Simulation summary

When the reaction Rh(hfac)(CO)2(g) + 3 O3(g) + 9/2 H2(g) → Rh(s) + CF3CHO(g) + CO2(g) + 3 CO(g) + 3 O2(g) + CH4(g) + H2O(g) + 3 HF(g) (hfac: hexafluoroacetylacetonate) is calculated with r2SCAN+rVV10//rev-vdW-DF2 (remark: this method missed its lab check, putting depositions too far uphill), the electronic reaction energy is -11.57 eV, the reaction free energy with each gas at 1 bar (200 °C) is -14.89 eV, the reaction free energy with each gas at 1 bar (300 °C) is -15.68 eV and the reaction free energy with each gas at 1 bar (400 °C) is -16.44 eV.
We ran r2SCAN on Al-site C in aluminum antimonide (AlSb) (in the q = -1 charge state) and found that its displacement of C from the lattice site is 0.00 Å.
When Al-site C neighboring Al-site Y in α-aluminum oxide (charge +2, spin 1/2, about C1 symmetry, nucleus: Y with 6 O at 2.02 to 2.38 Å, part of the defect, 4.23 Å from the atom with the most spin) is calculated with r2SCAN on HSE06 geometries (remark: the isotropic part lacks core polarization), the isotropic ⁸⁹Y hyperfine coupling a is -7.00 MHz and the axial ⁸⁹Y hyperfine coupling b (A∥ = a + 2b) is -1.76 MHz.
When B-site Al neighboring a N antisite on the B site in h-boron nitride (at the measured lattice, charge -1, spin 1/2, about C1 symmetry, nucleus: Al with 3 N at 1.80 Å, part of the defect, 2.41 Å from the atom with the most spin) is calculated with HSE06 (remark: this charge is never the stable one; a lower, rearranged state exists; the isotropic part lacks core polarization), the isotropic ²⁷Al hyperfine coupling a is 405 MHz and the axial ²⁷Al hyperfine coupling b (A∥ = a + 2b) is 29.1 MHz.
We ran rev-vdW-DF2 on the C₂H₂ adsorbate on the IrAl(110) slab with mixed Al–Ir termination and a pre-existing Al adlayer of 15.6 atoms/nm² (surface cell area 1.02 nm²) and found that its work function change on adsorption is -0.35 eV and its highest harmonic wavenumber of the adsorbate is 3027 cm-1.
We ran HSE06 on W on Ga's site with added H near the interface of amorphous Al2O3 on β-Ga2O3(-201) (β-Ga₂O₃, d = 0.3 Å from interface 1) (remark: one site in one model; one charge is only metastable; includes a wider rearrangement of the stack; not checked against measurements) and found that its transition level above valence band of β-Ga2O3 (0/-1) is 5.24 eV.
We ran r2SCAN on In-site Si neighboring an O vacancy in bixbyite indium(III) oxide in Ia-3, No. 206 (charge +3, C1 symmetry, local vibrational mode: the 3rd highest of 4, mainly a stretch of O-Si) (remark: its lab check passed, but had no case like this) and found that its harmonic wavenumber is 772 cm-1, its harmonic wavenumber (³⁰Si in place of ²⁸Si at the defect's Si) is 767 cm-1 and its harmonic wavenumber (¹⁸O in place of ¹⁶O at an O 1.69 Å from the defect's Si) is 748 cm-1.
When the recoil ejection of HfCl4 from the surface of amorphous HfO2 with 6.7 OH per nm², then modified (OH replaced by Cl: 6.7 per nm²) (kick along the outward normal to the group HfCl4 as a whole with ligands that it shared with its neighbours, which has 2 Hf-O and 4 Cl-Hf bonds to the surface and whose Hf lies 2.37 Å below the highest atom, 1.19 nm² cell at 0 K, one trajectory after a recoil of 11.8 eV) is calculated with r2SCAN molecular dynamics (remark: a learned potential made the glass), the kinetic energy of the HfCl4 along the normal (at 20.04 fs) is 9.59 eV, the kinetic energy of the HfCl4 along the normal (at 44.04 fs) is 6.21 eV, the kinetic energy of the HfCl4 along the normal (at 74.04 fs) is 3.62 eV, the kinetic energy of the HfCl4 along the normal (at 110.04 fs) is 2.30 eV, the kinetic energy of the HfCl4 along the normal (at 158.04 fs) is 1.27 eV and the kinetic energy of the HfCl4 along the normal (at 227.04 fs) is 0.73 eV.